Simulation summary

compound, symmetry, system, method, remark, result
wurtzite GaN, P63mc, "B on Ga's site next to a vacancy of Ga, charge -1, spin 1, about C1 symmetry, nucleus: B with 4 N at 1.60 to 1.66 Å, part of the defect, 1.6 Å from the atom with the most spin", DD-PBE0 on HSE06 geometries, -, isotropic ¹¹B hyperfine coupling a -10.9 MHz; axial ¹¹B hyperfine coupling b (A∥ = a + 2b) 1.38 MHz; quadrupole coupling eQVzz/h of ¹¹B -0.24 MHz; net spin on the atom (in its Voronoi cell) -0.011 electrons
Si(100)-(2×1) surface with every surface dimer terminated by one Cl per atom, -, "etch step (*Si)SiCl3 + Cl(g) → *Si• + SiCl4(g) (Cl• breaking the last Si-Si back bond; once the site has reacted with 2 Cl2; Ge in place of one of the site's Si neighbours), 1.18 nm² cell", HSE06-D3(BJ)//r²SCAN+rVV10 with a ωB97M-V cluster correction, r2SCAN+rVV10 missed its lab check on barriers; a lower path may exist; includes the strain of a crowded layer; semilocal DFT tends to lower or remove radicals' barriers, activation barrier (from the adsorbed state) 0.70 eV
gaseous Ru(CO)(CNMe), -, name: carbonyl(methyl isocyanide)ruthenium, r²SCAN-D4//ωB97X-D3(BJ), a ground state's spin is unsure, electronic energy of the triplet relative to the singlet 0.15 eV
an isolated pair of neutral In and Ta atoms, -, "lowest electronic state found, classical scattering by the repulsive part of the potential, In striking Ta at rest, by laboratory energy", scalar-relativistic r²SCAN, not checked against measurements, nuclear stopping cross section (at 163 eV) 423 eV Å²; nuclear stopping cross section (at 490 eV) 816 eV Å²; nuclear stopping cross section (at 1635 eV) 1570 eV Å²; nuclear stopping cross section (at 4904 eV) 2660 eV Å²
"a 5-atom Ag cluster on TiN(111), with a full layer of NH in the places of the next N", -, "lowest form found, unreacted with the surface", RPBE, "the same calculation in r2SCAN+rVV10 missed its lab check; a larger cell may hold a lower, longer shape; an idealized termination", binding energy per atom against isolated adatoms (positive if bound) 0.80 eV; energy to detach one atom as an isolated adatom 1.16 eV; energy per atom relative to the bulk metal 0.89 eV; binding energy per atom against free atoms (positive if bound) 1.13 eV; energy to split into adsorbed clusters of 3 and 2 atoms 1.15 eV
the gas-phase reaction GeMe2(NMe2)2 → GeMe2(NMe2) + NMe2, -, -, CCSD(T)//PBE0-D3(BJ), not checked against measurements, bond dissociation enthalpy at 298 K 316.4 kJ/mol
rhombohedral Rh3Y2Ge, "R-3m, No. 166", -, TASK, not checked against measurements, Fermi surface area summed over both spins 22.3 Å⁻²; mean Fermi velocity 5.60 ×10⁵ m/s; density of states at the Fermi level 0.479 states/(eV atom)
reaction Mo((CH3)3CN)2(N(CH3)2)2* → Mo((CH3)3CN)2(CH3NCH2)(N(CH3)2)* + H* on Mo(110) precovered with 4.6 O per nm², -, 1.75 nm² cell, optB88-vdW//rev-vdW-DF2, the same calculation in rev-vdW-DF2 missed its lab check on clean surfaces' barriers, "activation barrier from the adsorbed reactant 0.52 eV; energy of the transition state relative to the gas-phase reactant -3.65 eV; energy of the transition state less that on the clean surface, both relative to the gas 0.54 eV"
HfO2 (Pca2₁) doped with Ce at 6.25% of the cation sublattice, -, "(001) film at 0% biaxial strain, one quasi-random Hf30Ce2O64 cell, single domain, axis 1 the long one and 3 along the polarization as counted from fluorite", LDA, not checked against measurements, elastic constant C44 93 GPa; elastic constant C55 95 GPa; elastic constant C66 135 GPa
cubic Fe, "Im-3m, No. 229", "in shear on (110) along [1-11], other stresses relaxed", GGA-PBEsol, -, distance between the Fe-Fe neighbours that the load stretches most (at 17.5% shear strain) 3.072 Å; distance between the Fe-Fe neighbours that the load stretches most (at 21% shear strain) 3.135 Å
surface decomposition of CH3CHCHC* to CH3CCHC* + H* on the Al termination of θ-CuAl2(001), -, -, rev-vdW-DF2, -, C-H distance in the transition state (breaking bond) 1.66 Å; magnitude of the transition state's imaginary frequency (rigid slab) 871 cm-1; net Bader charge on the adsorbate in the transition state -2.82 e; zero-point correction to the forward barrier -0.19 eV
non-crystalline Si3N4 with 4.3 surface NH2 and 4.3 surface NH per square nanometer, -, "reaction N-H* + Ru(EtCp)2 → N-Ru(EtCp)* + EtCpH (Ru(EtCp)2 = bis(ethylcyclopentadienyl)ruthenium) at a full inhibitor layer of CF3COOH (bound by CF3COOH + NH2* → C2O2F3* + NH3; 3.4 per nm²), less one molecule per cell,, 1.16 nm² cell, gas at 10 Pa", transition-state theory on HSE06-D3(BJ)//r²SCAN+rVV10, not checked against measurements; its edge-sharing tetrahedra may be unusually reactive; one patch of a glass that a learned potential made; the slab has a lower form; with estimated vibrations, "log10 of the net rate per site in s⁻¹, ignoring competing reactions (150 °C) -30.4; log10 of the net rate per site in s⁻¹, ignoring competing reactions (250 °C) -24.9; log10 of the net rate per site in s⁻¹, ignoring competing reactions (350 °C) -21.1"
gas-phase reaction SnMe2 → SnMe + Me, -, -, PBE0-D3(BJ), -, Sn-C distance to the leaving ligand in the reactant 2.190 Å; total Wiberg-Mayer bond order to the leaving ligand 0.93; relaxed force constant of the bond that breaks 180 N/m; Bader charge on the leaving ligand in the reactant -0.45 e; electronic dissociation energy to unrelaxed fragments 285 kJ/mol
reduced-density amorphous InGaZnO4 (ρ = 5.53 g cm⁻³), -, "O atom (bonded to 2 In and 1 Zn; 3.37 Å from the defect) at an O vacancy holding one H (charge -1; as H on metal; the missing O was bonded to 1 In, 1 Ga and 2 Zn; nearest metals Zn at 1.9 Å, Ga at 1.9 Å, In at 2.3 Å, Zn at 2.4 Å and Ga at 3.5 Å)", LAK on r²SCAN geometries, "such values missed their lab check; a learned potential made the glass; it may ionize in a larger cell; metals trap two of the electrons, and in HSE06 such forms are almost never as stable as charge +1", quadrupole coupling C_Q of ¹⁷O 4.65 MHz
diffusion of the Si self-interstitial along the coincidence interface of tetragonal MoSi2(110) with Ti-terminated TiN(111), -, "matched at 4:9 surface cells, rotated by 0.1°, TiN strained by 0.9% and 0.6%", GGA-PBEsol, the same calculation in r2SCAN missed its lab check; an idealized interface; may depend on the cell's width, "migration barrier (along [-111]) 1.15 eV; migration barrier (in the plane, perpendicular to [-111]) 1.15 eV; migration barrier in the easiest direction minus the bulk's 0.73 eV; migration barrier in the easiest direction minus the bulk's, plus the segregation energy -1.61 eV"
bare W(110), -, "reaction [C2H3O2]* + MoO2Cl2 → Cl* + [C2H3O2]MoO2Cl* at a full inhibitor layer of acetic acid (bound by AcOH → C2H3O2* + ½ H2; 7.4 per nm²), 1.48 nm² cell, gas at 10 Pa", transition-state theory on r²SCAN+rVV10, "not checked against measurements; an unconfirmed saddle; the adsorbed precursor is ionized, so this holds only at about one per cell; with estimated vibrations", log10 of the prefactor of the reaction from the adsorbed state in s⁻¹ (400 °C) 11.6; log10 of the rate constant of the reaction from the adsorbed state in s⁻¹ (400 °C) -3.6